First-principles data

Within GGA-PBE, LaYPt4Si4 in Cmmm is found to have a density of states within about 0.4 eV of the Fermi energy of 0.353 states/eV per atom.
Within r²SCAN, a silicon dopant on a carbon site in hafnium indium carbide MAX phase (substituted fraction x = 1/8) is found to have a density of states within about 0.4 eV of the Fermi energy of 0.284 states/eV per atom.